DFT results

tetragonal TiAg$_{2}$Zn (No. 139)
functional: r²SCAN-L
volume per atom: 16.3 Å³/atom